crystal & symmetry & case & theory & remark & result & experimental value \\
\hline
NaAgSe & #129 & - & LDA & - & V/N 21.9 Å3/atom & - \\
wurtzite magnesium telluride & - & biaxially strained by -4.5% in the (0001) plane, cell otherwise fixed & HSE06@PBE & - & theoretical band-gap energy 3.57 eV & unstrained MgTe (β, wurtzite, P63mc): band gap = 3.49 eV (direct) \\
Hf$_2$Nb$_2$VC$_5$ & #160 & pressurized to 1.5 GPa & PBEsol & - & volume strain ε$_V$ -0.506 % & - \\
InVO$_4$ (indium vanadate) & #88 & - & PBE0 & - & theoretical band-gap energy 3.90 eV & - \\
Ga2NP & P-6m2 & - & r2SCAN+D3(BJ) & - & density of states within about 0.2 eV of the Fermi energy 0.020 states/eV per atom & - \\
WMoO6 & I4/mmm & +1.5% biaxial strain in the (100) plane & HSE06@PBE & - & theoretical band-gap energy 1.89 eV & - \\
ordered Mg$_{0.75}$Zn$_{0.25}$O & #65 & -0.8% [010] uniaxial strain & PBE & without LO-TO splitting & highest phonon wavenumber at q = 0 (without LO–TO splitting) 550 cm^-1 & - \\
CuIn$_2$GeO$_6$ & #187 & biaxially strained by +3% in the (11$\bar{2}$0) plane, cell otherwise fixed & LDA & - & mean nearest-neighbour (NN) spacing 1.966 Å; shortest center-to-vertex distance in the In coordination polyhedron 2.125 Å; maximum distance from In to its first-shell neighbors 2.440 Å & - \\